Calculated properties

Task: estimate the r²SCAN ΔSCF on r²SCAN+rVV10 geometries result for a surface Zr atom (bonded to 6 O and H; 1.3 Å below the adsorbate-free surface's top heavy atom) beside intact adsorbed HfCp(NMe2)3 on bare monoclinic ZrO2(-111) (coverage 0.75 per nm²) (remark: its lab check passed, but had no case like this; less sure for a transition metal in a compound).
Answer: Zr 3d5/2 core-level shift excluding final-state screening, relative to the same line of the substrate 0.27 eV